HfSeS (R3m)
functional: HSE06+D3
enthalpy of formation: -1.64 eV atom⁻¹

Y₂Os₃In (R-3m)
functional: revTPSS
enthalpy of formation: -0.11 eV atom⁻¹